{"formula": "hafnium dioxide", "sg": "Pca21, orthorhombic", "case": "N_O-H_i complex, charge -1, spin 1/2, on the O site with 3 Hf at a mean 2.10 Å, about C1 symmetry, nucleus: Hf with 7 O at 2.06 to 2.22 Å, 3.54 Å from the atom with the most spin", "xc": "hybrid DFT (HSE06)", "remark": "hardly checked against measurements for such a metal; this charge is never the stable one; the electron may be partly the host's own; the orbital term is left out, and may be large; the isotropic part lacks core polarization", "hafnium-177 hyperfine interaction tensor eigenvalue closest to zero [MHz]": 28.7, "intermediate-magnitude principal value of the ¹⁷⁷Hf hyperfine tensor [MHz]": 31.1, "principal component of A(¹⁷⁷Hf) with the largest absolute value [MHz]": 31.9}
{"formula": "ordered Hf0.5Zr0.5O2", "sg": "Pc, monoclinic", "case": "Al_Zr-Al_Zr complex, polar orthorhombic phase, Hf and Zr in alternate (001) planes, charge -1, spin 1/2, about C1 symmetry, nucleus: Hf with 7 O at 2.06 to 2.33 Å, 3.48 Å from the atom with the most spin", "xc": "hybrid DFT (HSE06)", "remark": "this charge is never the stable one; the isotropic part lacks core polarization", "hafnium-177 hyperfine interaction tensor eigenvalue closest to zero [MHz]": -4.20, "intermediate-magnitude principal value of the ¹⁷⁷Hf hyperfine tensor [MHz]": -4.97, "principal component of A(¹⁷⁷Hf) with the largest absolute value [MHz]": -5.09}